DFT results

r2SCAN run on Cl_O defect in a-In-Ga-Zn-O with a cation ratio of In:Ga:Zn = 1:3:2, charge -1, as a chloride ion, with two electrons trapped near it, with Cl bonded to Ga at 2.47 Å, Zn at 2.65 Å (remark: a learned potential made the glass; the ion has left its site, so it's more like an interstitial near a neutral vacancy) finished: maximum harmonic wavenumber ν̃_max of the defect atoms, host held fixed = 225 1/cm, Bader charge of that Cl = -0.66 e